DFT results

RbBe2ScAl6V2O18 (space group R-3m), compare: mixture | LDA against the same mixture relaxed again | ΔE_LDA vs. competing-phase mixture 51 meV atom⁻¹
orthorhombic Lu2Hf3 (space group No. 63), compare: mixture | LDA against the same mixture relaxed again | ΔE_LDA vs. competing-phase mixture 21 meV atom⁻¹
TaBe2C2 (space group P-3m1), compare: mixture | LDA against the same mixture relaxed again | ΔE_LDA vs. competing-phase mixture 55 meV atom⁻¹
trigonal CdI (space group No. 164), compare: mixture | LDA against the same mixture relaxed again | ΔE_LDA vs. competing-phase mixture 69 meV atom⁻¹
trigonal ZnMnN2 (space group No. 156), compare: mixture | LDA against the same mixture relaxed again | ΔE_LDA vs. competing-phase mixture 12 meV atom⁻¹
BeAl4B2O10 (space group P21/c), compare: mixture | LDA against the same mixture | ΔE_LDA vs. competing-phase mixture 10 meV atom⁻¹
Zr2TiVN4 (space group R-3m), compare: mixture | LDA against the same mixture relaxed again | ΔE_LDA vs. competing-phase mixture 121 meV atom⁻¹
Co2GeSi (space group P21), compare: mixture | LDA against the same mixture relaxed again | ΔE_LDA vs. competing-phase mixture 17 meV atom⁻¹